First-principles data

We ran DFT-r2SCAN on a C dangling bond (backed by three C, a C on a Si site of the top layer) with added O near the interface of SiO2 on the polar faces of 4H-SiC (model 4) (1.1 Å into the 4H-SiC from interface 1, the Si face, (0001), of 4H-SiC against SiO2) (remark: one site in one model; the site was built around H, so may be tight; a lower structure may be missing; the passivant also bonds to other atoms; the defect moves or rebonds away from this site; not checked against measurements) and found that its detachment energy of oxygen as a free atom, with the charge state staying at +1 is 4.15 eV and its oxygen binding energy referenced to the isolated atom (εF = E_VBM of 4H-SiC, positive if favorable) is 4.15 eV.
We ran transition-state theory with Eckart tunneling on r2SCAN-D4//ωB97X-D3(BJ) on the formation of Sn(CH₂)(CH₃)₃ and CHF₃ from Sn(CH₃)₄ and CF₃ via gas-phase abstraction and found that its log10(k∞/cm³ molecule⁻¹ s⁻¹) at 100 °C is -15.7, its log10(k∞/cm³ molecule⁻¹ s⁻¹) at 200 °C is -15.3, its log10(k∞/cm³ molecule⁻¹ s⁻¹) at 300 °C is -15.0 and its log10(k∞/cm³ molecule⁻¹ s⁻¹) at 400 °C is -14.7.
We ran r2SCAN ΔSCF on r2SCAN+rVV10 geometries on a surface O atom (bonded to 2 Hf; accepting an H bond from O; 0.9 Å below the adsorbate-free surface's top heavy atom) beside the adsorbed product of the step O-H* + O-HfCl3* → (O)2HfCl2* + HCl (earlier: HfCl4 binds at O-H and loses Cl as HCl) on hydroxylated monoclinic HfO2(001), with 7.6 bridging OH per nm² (coverage 0.95 per nm²) (remark: its lab check passed, but had no case like this; the product may have lower forms) and found that its BE(O 1s) relative to E_vac of the surface prior to adsorption (single-line experimental calibration) is 534.61 eV, its ΔEB(O 1s) relative to the substrate line is -0.70 eV, its initial-state contribution to the O 1s core-level shift relative to the substrate peak is -0.79 eV and its final-state contribution to the O 1s core-level shift relative to the substrate peak is 0.09 eV.
When wz-AlN with Si and compensating vacancies on 6.25% and 2.08% of the cation lattice sites, respectively ((0001) film at +2% biaxial strain, one quasi-random Al44Si3N48 cell, uniform polarization reversal through the layered hexagonal structure) is calculated with r2SCAN+rVV10 (remark: not checked against measurements), the polarization switching barrier is 270.4 meV per formula unit, the energy of the polarization-reversed state with respect to the starting state, for a fixed dopant arrangement is -0.3 meV per formula unit and the switched charge density along c divided by two (Ps) is 127.3 μC/cm².
When PtSSe (Se-Pt-S from the top) on PtSe₂ halfway between AbC AcB and AbC BaC stacking (sites lettered from the bottom, anions in capitals, strained to a common lattice) is calculated with HSE06-D3(BJ) on r2SCAN+rVV10 geometries (remark: not checked against measurements), the electrostatic potential of the top vacuum region relative to the bottom one is 640.6 mV.
When a t-Hf₀.₅Zr₀.₅O₂ (101) slab in vacuum (P42/nmc, 5 cation layers) (indexed on a 3.6 × 3.6 × 5.2 Å cell, Hf and Zr in alternate planes, with 3 NH3 taken up on each face per 45 Å² cell) is calculated with LDA on r2SCAN+rVV10 geometries (remark: not checked against measurements; it may have no barrier to the lower form; sensitive to the arrangement of H; only metastable), the absolute electrostatic potential energy difference between the vacuum regions on either side of the slab is 0.07 eV.
When interstitial O near the interface of amorphous HfO2 on amorphous InGaZn4O7 (0.1 Å into the amorphous HfO2 from interface 2, bonded to 1 O at charge +2, bonded to 2 Hf + 1 In at charge -2) is calculated with TASK (remark: one site in one model; the glass itself may hold the carrier; the same calculation in HSE06 missed its lab check), the (+2/+1) charge transition level above the VBM of amorphous InGaZn₄O₇ is 0.42 eV.
When the band of the antisymmetric stretch of H bonded to Mo and Si (mixed with the symmetric stretch of H bonded to Mo and Si; 2 modes per cell) at the reacting site before the step Cl* + SiH3* → SiH3Cl (earlier: SiH3Cl dissociates at its bond to Cl) on clean Mo(110) (1.1 nm² cell) is calculated with r2SCAN+rVV10 (remark: not checked against measurements), the integrated IR absorption intensity per cell, polarised along the surface normal is 2.0 km/mol.
We ran DFT-HSE06 on the N_O–Na_Mg complex in periclase (MgO) (charge -1, spin 1/2, about C4v symmetry, nucleus: O with 6 Mg at 2.08 to 2.13 Å, 3.01 Å from the atom with the most spin, mean of 4 alike) and found that its principal component of A(¹⁷O) with the smallest absolute value is 1.42 MHz, its ¹⁷O principal hyperfine coupling constant (middle by magnitude) is 1.85 MHz, its largest-magnitude principal value of the ¹⁷O hyperfine tensor is 1.94 MHz and its core-polarization contribution to the ¹⁷O isotropic hyperfine coupling constant is -0.13 MHz.
When an H atom (neighbours In at 1.80 Å (which has 5 O), In at 2.36 Å (5 O); nearest O at 2.77 and 2.83 Å) at an O vacancy holding one H (charge +1; as H on metal; the missing O was bonded to 3 In; nearest metals In at 2.0 Å, In at 2.5 Å, In at 3.2 Å, In at 3.3 Å and Ga at 3.5 Å) in amorphous InGaZnO_x (In/Ga/Zn molar ratio 3/2/1) is calculated with DFT-r2SCAN (remark: such values missed their lab check, which had only other elements; a learned potential made the glass), the C_Q(²H) is 0.043 MHz and the electric field gradient asymmetry parameter is 0.25.
When Znᵢ in zinc-blende GaAs (space group F4̄3m, cubic) (in the lowest form on its migration path) is calculated with DFT-HSE06 (remark: a rival form or path lies close; the same calculation in r2SCAN missed its lab check), the lowest eigenvalue of the elastic dipole tensor in charge state 0 (positive for lattice expansion) is 7.9 eV, the intermediate eigenvalue of the elastic dipole tensor in charge state 0 (positive for lattice expansion) is 7.9 eV and the elastic dipole tensor, max. principal value (q = 0, > 0 for expansion) is 9.1 eV.
When α-Ga₂O₃:W (R-3c) with W_Ga on 6.25% of Ga sites, 2.6×10²¹ cm⁻³ (periodic array of neutral dopants, at the undoped r2SCAN lattice, no spin-orbit coupling) is calculated with DFT-r2SCAN (remark: not checked against measurements), the calculated band centre of the majority-spin W d impurity band in the band gap above the VBM is 3.61 eV, the calculated bottom of the majority-spin W d level in the gap, above the valence band edge is 3.54 eV, the calculated upper edge of the majority-spin tungsten d level in the band gap above the valence-band maximum is 3.73 eV, the filling of the majority-spin tungsten d level in the gap is 100 % and the localization on W of the majority-spin W d level in the gap is 78 %.